compound & space group & system & functional & remark & result \\
\hline
boron-doped wurtzite Al$_{0.67}$Sc$_{0.33}$N (2.08% of cation sites) & - & fully relaxed, single Al$_{31}$Sc$_{16}$BN$_{48}$ SQS, single domain & PBEsol & not checked against measurements & C11 291 GPa; C12 147 GPa; C13 132 GPa; C33 184 GPa; C44 98 GPa \\
gaseous methyl isocyanide (CNMe) & - & C atom (bonded to N), isolated-molecule calculation & RPBE ΔSCF on r2SCAN+rVV10 geometries & - & C 1s core-electron binding energy (CEBE) relative to vacuum after calibration to a single measured line 292.12 eV; XPS chemical shift of C 1s vs. C bonded to 4 H in CH$_4$(g) 1.28 eV \\
tetragonal (P42/nmc) HfO$_2$:Mg with Mg at a cation-site fraction of 3.12% and compensating V_O at an O-site fraction of 1.56% & - & on a (001) polar-phase template at -3% epitaxial strain, in its own energetically favored orientation, one Hf$_{31}$MgO$_{63}$ quasirandom configuration & r2SCAN+rVV10 & the tetragonal cell is distorted, and is tetragonal only on average & Bader charge of Mg (average) 1.77 e; Bader charge of Hf (average) 2.73 e; Bader charge of O (average) -1.37 e \\
amorphous gallium zinc oxide with an atomic Ga:Zn ratio of 1:5 & - & nearest metal to an H on metal at an O vacancy holding one H (charge +1) & HSE06 ΔSCF on r2SCAN geometries & not checked against measurements; a learned potential made the glass; without the cell's charged background, about 0.2 eV higher per unit of positive charge; some sites include a lasting rearrangement of the glass & Zn 2p BE shift vs. the defect-free film's Zn mean (average of 4 Zn sites) 0.33 eV; minimum Zn 2p core-level binding-energy shift over 4 Zn sites (relative to the Zn mean in the defect-free film) 0.00 eV; highest Zn 2p core-level shift among 4 Zn sites, relative to the mean Zn 2p binding energy of the defect-free film 0.71 eV \\
amorphous silicon oxycarbide with 9% C and no H (modelled as Si42C10O64) & - & reaction Si-O + NH3 → Si-NH2 + H-O of one molecule with one Si-O bond, at one 1.61 Å bond picked as typical, with the attacked Si bonded to 4 O, and the leaving O to 2 Si at an angle of 129° to the bond & r2SCAN on r2SCAN+rVV10 geometries & the same calculation in r2SCAN+rVV10 missed its lab check on reaction energies; the glass is a bond-switching model; the attacked bond doesn't fully break & ΔE$_{rxn}$ (vs. free molecule + empty glass, negative = favourable) 1.04 eV \\
wurtzite GaN & P63mc & Na on Ga's site, charge +1, spin 3/2, about C3v symmetry, nucleus: N with 3 Ga at 1.94 to 1.96 Å and 1 Na at 2.23 Å, with the most spin, mean of 3 alike & DD-PBE0 on HSE06 geometries & - & isotropic hyperfine parameter A$_{iso}$ of ¹⁴N 7.26 MHz; nitrogen-14 anisotropic hyperfine parameter (A∥ − a)/2 11.1 MHz; ¹⁴N nuclear quadrupole coupling constant 3.54 MHz; spin density integrated over the atom's Voronoi cell 0.706 electrons \\
α-cristobalite SiO$_2$(101) (4.9 single silanols per nm²) with adsorbed CN & - & coverage 0.61 per nm², reacted: CHNO (with OH from the surface, on Si) & rev-vdW-DF2//r2SCAN+rVV10 & the same calculation in r2SCAN+rVV10 missed its lab check; other products may be lower & energy of reactive adsorption from the gas phase, negative for exothermic adsorption -1.66 eV \\
a-InGaZnO$_4$ cooled at a rate of 270 × 10¹² K/s & - & O atom (bonded to 1 In, 1 Ga and 1 Zn; to 2 In, 1 Ga and 1 Zn without the defect; 2.33 Å from the defect) at an O vacancy holding two H (charge +2; as one H on metal and a hydroxyl; the missing O was bonded to 2 In and 2 Zn; nearest metals Zn at 1.7 Å, Zn at 1.9 Å, In at 2.9 Å, In at 3.4 Å and Ga at 3.5 Å) & HSE06 on r2SCAN geometries & such values missed their lab check; a learned potential made the glass; includes a lasting rearrangement of the glass & electric quadrupole coupling constant C_Q of the O-17 nucleus 4.13 MHz \\